{"compound": "AsC2ClCo4", "space_group": "P-6m2", "system": "pressurized to 2 GPa", "method": "r2SCAN", "lattice constant a [Å]": 3.002, "lattice constant c [Å]": 10.93, "density [g/cm³]": 7.205, "mean distance to the nearest neighbour [Å]": 2.086, "shortest distance from C to its first shell of neighbours [Å]": 1.906, "longest distance from C to its first shell of neighbours [Å]": 2.009}
{"compound": "Mo2S3Te", "space_group": "Cm", "system": "+3% [001] uniaxial strain", "method": "PBE+D3(BJ)", "lattice constant a [Å]": 25.80, "lattice constant b [Å]": 3.213, "lattice constant c [Å]": 5.727, "density [g/cm³]": 5.953, "mean distance to the nearest neighbour [Å]": 2.457, "shortest distance from Te to its first shell of neighbours [Å]": 2.702}
{"compound": "AlAs4Ga4P", "space_group": "R3m", "method": "PBEsol", "lattice constant a [Å]": 3.974, "lattice constant c [Å]": 48.68, "density [g/cm³]": 4.763, "mean distance to the nearest neighbour [Å]": 2.421, "shortest distance from P to its first shell of neighbours [Å]": 2.358, "longest distance from P to its first shell of neighbours [Å]": 2.408}
{"compound": "NaCl-type potassium hydride", "method": "PBEsol", "lattice constant a [Å]": 5.576, "density [g/cm³]": 1.537, "mean distance to the nearest neighbour [Å]": 2.788, "measured": "a = 5.71 Å (rock salt), density 1.43 g/cm³ (rock salt, X-ray density)"}
{"compound": "Mg2P2Sr", "space_group": "P-3m1", "method": "PBE", "lattice constant a [Å]": 4.312, "lattice constant c [Å]": 7.268, "density [g/cm³]": 2.811, "mean distance to the nearest neighbour [Å]": 2.715}
{"compound": "Bi2Se3 (bismuth selenide)", "system": "atomically thin sheet", "method": "PBE", "lattice constant a [Å]": 4.179, "mean distance to the nearest neighbour [Å]": 2.922, "height between the outermost atoms [Å]": 7.040}
{"compound": "Ag2AlCu", "space_group": "P-6m2", "system": "pressurized to 4 GPa", "method": "r2SCAN", "lattice constant a [Å]": 2.816, "lattice constant c [Å]": 17.33, "density [g/cm³]": 8.545, "mean distance to the nearest neighbour [Å]": 2.641, "mean distance from the Al site to its 12 nearest neighbours [Å]": 2.720}
{"compound": "ReS2Se2W", "space_group": "P3m1", "method": "PBE+D3(BJ)", "lattice constant a [Å]": 3.188, "lattice constant c [Å]": 12.50, "density [g/cm³]": 8.940, "mean distance to the nearest neighbour [Å]": 2.442}
{"compound": "CdO3SnZn", "space_group": "P4mm", "method": "r2SCAN+rVV10", "lattice constant a [Å]": 3.990, "lattice constant c [Å]": 11.65, "density [g/cm³]": 6.167, "mean distance to the nearest neighbour [Å]": 2.127}
{"compound": "Ge2SiN4", "space_group": "P21/m", "system": "+2% uniaxial strain along [001]", "method": "PBE", "lattice constant a [Å]": 7.932, "lattice constant b [Å]": 3.042, "lattice constant c [Å]": 8.135, "density [g/cm³]": 4.498, "mean distance to the nearest neighbour [Å]": 1.793, "shortest distance from Ge to its first shell of neighbours [Å]": 1.842}
{"compound": "BaGa2O7V2", "space_group": "P1", "method": "PBE+U", "lattice constant a [Å]": 5.541, "lattice constant b [Å]": 5.616, "lattice constant c [Å]": 8.083}
{"compound": "Co2MnNi", "space_group": "Pmma", "method": "PBE", "lattice constant a [Å]": 4.978, "lattice constant b [Å]": 3.539, "lattice constant c [Å]": 4.998, "density [g/cm³]": 8.731, "mean distance to the nearest neighbour [Å]": 2.474, "shortest distance from Mn to its first shell of neighbours [Å]": 2.463}
{"compound": "Pb6Se3Sn2Te5", "space_group": "Amm2", "system": "+0.5% (001) biaxial strain", "method": "PBEsol", "lattice constant a [Å]": 4.464, "lattice constant b [Å]": 8.927, "lattice constant c [Å]": 25.08, "density [g/cm³]": 7.826, "mean distance to the nearest neighbour [Å]": 3.079, "shortest distance from Se to its first shell of neighbours [Å]": 2.990}
{"compound": "AgNb2O7Sc", "space_group": "I-4m2", "system": "pressurized to 2.5 GPa", "method": "PBEsol", "lattice constant a [Å]": 3.800, "lattice constant c [Å]": 20.46, "density [g/cm³]": 5.066, "mean distance to the nearest neighbour [Å]": 1.990}
{"compound": "BiGeSb3SnTe8", "space_group": "Pm", "method": "r2SCAN", "lattice constant a [Å]": 7.489, "lattice constant b [Å]": 4.344, "lattice constant c [Å]": 14.18, "density [g/cm³]": 6.550, "mean distance to the nearest neighbour [Å]": 2.930, "β of the conventional cell [°]": 101.0}
{"compound": "SrCeO3 (strontium cerate)", "space_group": "P3m1", "method": "PBE", "lattice constant a [Å]": 3.862, "lattice constant c [Å]": 6.084, "density [g/cm³]": 5.827, "mean distance to the nearest neighbour [Å]": 2.309, "shortest distance from Sr to its first shell of neighbours [Å]": 2.411, "longest distance from Sr to its first shell of neighbours [Å]": 2.834, "measured": "SrCeO3 (perovskite, Pnma): density 5.854 g/cm³ (from unit-cell volume)"}
{"compound": "GeNiPdSi", "space_group": "Pm", "method": "r2SCAN", "lattice constant a [Å]": 5.474, "lattice constant b [Å]": 3.434, "lattice constant c [Å]": 11.96, "density [g/cm³]": 7.853, "mean distance to the nearest neighbour [Å]": 2.364, "β of the conventional cell [°]": 90.06}
{"compound": "AlGa3O6", "space_group": "Cm", "system": "+2% [001] uniaxial strain", "method": "PBE", "lattice constant a [Å]": 12.18, "lattice constant b [Å]": 3.041, "lattice constant c [Å]": 5.955, "density [g/cm³]": 5.166, "mean distance to the nearest neighbour [Å]": 1.881, "shortest distance from Ga to its first shell of neighbours [Å]": 1.857}
{"compound": "AlB3N4", "space_group": "R3m", "method": "PBE", "lattice constant a [Å]": 2.711, "lattice constant c [Å]": 26.73, "density [g/cm³]": 3.379, "mean distance to the nearest neighbour [Å]": 1.583, "shortest distance from B to its first shell of neighbours [Å]": 1.529, "longest distance from B to its first shell of neighbours [Å]": 1.654}
{"compound": "InNi2Sb", "space_group": "Immm", "system": "pressurized to 8 GPa", "method": "PBE", "lattice constant a [Å]": 4.437, "lattice constant b [Å]": 4.437, "lattice constant c [Å]": 6.275, "density [g/cm³]": 9.517, "mean distance to the nearest neighbour [Å]": 2.717, "shortest distance from Ni to its first shell of neighbours [Å]": 2.717}
{"compound": "Pt6TiSi2", "space_group": "P-6", "system": "at 9 GPa", "method": "PBEsol", "lattice constant a [Å]": 6.668, "lattice constant c [Å]": 3.326, "density [g/cm³]": 16.53, "mean distance to the nearest neighbour [Å]": 2.489, "mean distance from the Ti site to its 3 nearest neighbours [Å]": 2.470}
{"compound": "GeMgO2", "space_group": "P4mm", "method": "rev-vdW-DF2", "lattice constant a [Å]": 3.840, "lattice constant c [Å]": 11.74, "density [g/cm³]": 3.712, "mean distance to the nearest neighbour [Å]": 2.031, "shortest distance from O to its first shell of neighbours [Å]": 1.937, "longest distance from O to its first shell of neighbours [Å]": 2.161}
{"compound": "CsSnClI2", "space_group": "P4/mmm", "system": "at 4 GPa", "method": "PBE", "lattice constant a [Å]": 6.008, "lattice constant c [Å]": 5.304, "density [g/cm³]": 4.691, "mean distance to the nearest neighbour [Å]": 3.064, "shortest distance from I to its first shell of neighbours [Å]": 3.004, "longest distance from I to its first shell of neighbours [Å]": 3.004}
{"compound": "CsF12Mn2Na3", "space_group": "P-4m2", "method": "PBE+U", "lattice constant a [Å]": 5.871, "lattice constant c [Å]": 8.151}
{"compound": "SeTe3W2", "space_group": "P3m1", "system": "-2.4% [11-20] uniaxial strain", "method": "rev-vdW-DF2", "lattice constant a [Å]": 3.475, "lattice constant c [Å]": 13.93, "density [g/cm³]": 9.588, "mean distance to the nearest neighbour [Å]": 2.671, "shortest distance from Se to its first shell of neighbours [Å]": 2.560, "longest distance from Se to its first shell of neighbours [Å]": 2.578}
{"compound": "Al3As2Ga2P3", "space_group": "Cm", "system": "-1.5% (100) biaxial strain", "method": "PBE", "lattice constant a [Å]": 13.13, "lattice constant b [Å]": 3.901, "lattice constant c [Å]": 9.552, "density [g/cm³]": 3.583, "mean distance to the nearest neighbour [Å]": 2.386, "shortest distance from Al to its first shell of neighbours [Å]": 2.372}
{"compound": "Ba2LaO6Ta", "space_group": "C2/m", "method": "PBEsol", "lattice constant a [Å]": 10.47, "lattice constant b [Å]": 6.060, "lattice constant c [Å]": 6.148, "density [g/cm³]": 7.180, "mean distance to the nearest neighbour [Å]": 2.176, "β of the conventional cell [°]": 125.1}
{"compound": "FeNi5Pt2", "space_group": "P4/mmm", "system": "-1.5% (001) biaxial strain", "method": "PBEsol", "lattice constant a [Å]": 5.032, "lattice constant c [Å]": 3.672, "density [g/cm³]": 13.21, "mean distance to the nearest neighbour [Å]": 2.512, "shortest distance from Ni to its first shell of neighbours [Å]": 2.507, "longest distance from Ni to its first shell of neighbours [Å]": 2.561}
{"compound": "Cu2InO4Sc", "space_group": "P-3m1", "method": "PBE", "lattice constant a [Å]": 3.302, "lattice constant c [Å]": 11.59, "density [g/cm³]": 5.327, "mean distance to the nearest neighbour [Å]": 1.927, "shortest distance from Cu to its first shell of neighbours [Å]": 1.838, "longest distance from Cu to its first shell of neighbours [Å]": 1.857}
{"compound": "HfN4Ta3", "space_group": "R-3m", "system": "pressurized to 2 GPa", "method": "PBE", "lattice constant a [Å]": 3.141, "lattice constant c [Å]": 30.64, "density [g/cm³]": 14.79, "mean distance to the nearest neighbour [Å]": 2.211, "mean distance from the Hf site to its 6 nearest neighbours [Å]": 2.243}
{"compound": "CrMoN2", "space_group": "P6_3/mmc", "system": "+2.4% (0001) biaxial strain", "method": "PBEsol", "lattice constant a [Å]": 2.805, "lattice constant c [Å]": 10.72, "density [g/cm³]": 8.000, "mean distance to the nearest neighbour [Å]": 2.071, "shortest distance from N to its first shell of neighbours [Å]": 2.038, "longest distance from N to its first shell of neighbours [Å]": 2.169}
{"compound": "AgCl2Rb", "space_group": "P-3m1", "method": "r2SCAN", "lattice constant a [Å]": 4.169, "lattice constant c [Å]": 7.276, "density [g/cm³]": 4.006, "mean distance to the nearest neighbour [Å]": 2.926}